Task: estimate the HSE06 on r2SCAN+rVV10 geometries result for antipolar o-Hf0.5Zr0.5O2 (Pbca) with 6.25% Al cation substitution compensated by 1.56% vacancies on the O sublattice (Hf15Zr15Al2O63 SQS supercell, one configuration, matched to the polar phase's (111) plane at -1% biaxial strain, own lowest-energy orientation) (remark: not checked against measurements).
Answer: total energy relative to the ferroelectric orthorhombic (Pca2_1) film 8.6 meV per formula unit

Q: What does r2SCAN+rVV10 give for tetragonal (P42/nmc) Hf0.5Zr0.5O2 with La on 6.25% of the cation sites and compensating vacancies on 1.56% of the O sites (clamped to the polar phase's (111) plane at -3% biaxial strain, in its own lowest orientation, one quasi-random Hf15Zr15La2O63 cell) (remark: this method missed its lab check; the tetragonal cell is distorted, and is tetragonal only on average)?
A: The total energy relative to the ferroelectric orthorhombic (Pca2_1) film is -50.4 meV per formula unit.

Q: What does DFT-PBEsol give for polar orthorhombic Hf0.5Zr0.5O2 (space group 29) with cation-site Ca at 3.12% and compensating O vacancies on 1.56% of the O sublattice (Zr16Hf15CaO63 SQS supercell, one configuration, matched to the polar phase's (111) plane at +3% biaxial strain, own lowest-energy orientation) (remark: not checked against measurements)?
A: The total energy relative to the ferroelectric orthorhombic (Pca2_1) film is 0.0 meV per formula unit.

Task: estimate the HSE06 on r2SCAN+rVV10 geometries result for tetragonal (P42/nmc) ZrO2 (clamped to the polar phase's (111) plane at -1% biaxial strain, in its own lowest orientation) (remark: the same calculation in r2SCAN+rVV10 missed its lab check).
Answer: total energy relative to the ferroelectric orthorhombic (Pca2_1) film 27.2 meV per formula unit

Task: estimate the DFT (r2SCAN) result for non-polar orthorhombic (Pbcn) HfO2 (clamped to the polar phase's (111) plane at +2% biaxial strain, in its own lowest orientation) (remark: not checked against measurements).
Answer: total energy relative to the ferroelectric orthorhombic (Pca2_1) film 19.8 meV per formula unit

Q: What does r2SCAN+rVV10 give for monoclinic (P21/c) ZrO2 with Ti on 6.25% of the cation sites (clamped to the polar phase's (111) plane at +1% biaxial strain, in its own lowest orientation, one quasi-random Zr30Ti2O64 cell) (remark: not checked against measurements)?
A: The total energy relative to the ferroelectric orthorhombic (Pca2_1) film is 18.5 meV per formula unit.

Task: estimate the DFT-PBEsol result for scandium-doped ZrO2, monoclinic P21/c polymorph, 6.25% cation-site substitution, 1.56% of O sites vacant as compensation (Zr30Sc2O63 SQS supercell, one configuration, matched to the polar phase's (111) plane at +1% biaxial strain, own lowest-energy orientation) (remark: not checked against measurements).
Answer: total energy relative to the ferroelectric orthorhombic (Pca2_1) film 18.5 meV per formula unit

Q: What does DFT-PBEsol give for antipolar o-ZrO2 (Pbca) with 3.12% Mg cation substitution compensated by 1.56% vacancies on the O sublattice (Zr31MgO63 SQS supercell, one configuration, matched to the polar phase's (001) plane at -1% biaxial strain, own lowest-energy orientation) (remark: not checked against measurements)?
A: The total energy relative to the ferroelectric orthorhombic (Pca2_1) film is -12.9 meV per formula unit.

Q: What does HSE06 on r2SCAN+rVV10 geometries give for t-phase Hf0.5Zr0.5O2 (P42/nmc) with 6.25% Ga (cation-site basis) and 1.56% compensating O vacancies (O-site basis) (Hf15Zr15Ga2O63 SQS supercell, one configuration, matched to the polar phase's (001) plane at -2% biaxial strain, own lowest-energy orientation) (remark: the same calculation in r2SCAN+rVV10 missed its lab check; the tetragonal cell is distorted, and is tetragonal only on average)?
A: The total energy relative to the ferroelectric orthorhombic (Pca2_1) film is 1.0 meV per formula unit.

Task: estimate the DFT-PBEsol result for gadolinium-doped ZrO2, monoclinic P21/c polymorph, 6.25% cation-site substitution, 1.56% of O sites vacant as compensation (Zr30Gd2O63 SQS supercell, one configuration, matched to the polar phase's (111) plane at +1% biaxial strain, own lowest-energy orientation) (remark: not checked against measurements).
Answer: total energy relative to the ferroelectric orthorhombic (Pca2_1) film 27.9 meV per formula unit

Task: estimate the DFT (r2SCAN) result for polar orthorhombic HfO2 (space group 29) with cation-site Ba at 3.12% and compensating O vacancies on 1.56% of the O sublattice (Hf31BaO63 SQS supercell, one configuration, matched to the polar phase's (001) plane at -3% biaxial strain, own lowest-energy orientation) (remark: not checked against measurements).
Answer: total energy relative to the ferroelectric orthorhombic (Pca2_1) film -60.6 meV per formula unit

Q: What does DFT-PBEsol give for t-phase ZrO2 (P42/nmc) with 3.12% Ca (cation-site basis) and 1.56% compensating O vacancies (O-site basis) (Zr31CaO63 SQS supercell, one configuration, matched to the polar phase's (111) plane at +1% biaxial strain, own lowest-energy orientation) (remark: the same calculation in r2SCAN+rVV10 missed its lab check)?
A: The total energy relative to the ferroelectric orthorhombic (Pca2_1) film is 15.4 meV per formula unit.

Q: What does DFT (LDA) give for antipolar orthorhombic (Pbca) ZrO2 with Y on 6.25% of the cation sites and Nb on 6.25% of the cation sites (clamped to the polar phase's (001) plane at -2% biaxial strain, in its own lowest orientation, one quasi-random Zr28Y2Nb2O64 cell) (remark: not checked against measurements)?
A: The total energy relative to the ferroelectric orthorhombic (Pca2_1) film is -42.0 meV per formula unit.

Task: estimate the DFT-PBEsol result for strontium-doped ZrO2, monoclinic P21/c polymorph, 3.12% cation-site substitution, 1.56% of O sites vacant as compensation (Zr31SrO63 SQS supercell, one configuration, matched to the polar phase's (001) plane at +2% biaxial strain, own lowest-energy orientation) (remark: not checked against measurements).
Answer: total energy relative to the ferroelectric orthorhombic (Pca2_1) film -68.1 meV per formula unit

Task: estimate the DFT (r2SCAN) result for HfO2 (Pbcn, SG 60) with magnesium at 3.12% of cation sites, charge neutrality being kept by oxygen vacancies at 1.56% of oxygen sites (Hf31MgO63 SQS supercell, one configuration, matched to the polar phase's (001) plane at -2% biaxial strain, own lowest-energy orientation) (remark: not checked against measurements).
Answer: total energy relative to the ferroelectric orthorhombic (Pca2_1) film 3.0 meV per formula unit

Q: What does r2SCAN+rVV10 give for polar orthorhombic (Pca21) ZrO2 with Al on 6.25% of the cation sites and compensating vacancies on 1.56% of the O sites (clamped to the polar phase's (001) plane at +2% biaxial strain, in its own lowest orientation, one quasi-random Zr30Al2O63 cell) (remark: not checked against measurements; the polar phase is strongly distorted)?
A: The total energy relative to the ferroelectric orthorhombic (Pca2_1) film is -10.8 meV per formula unit.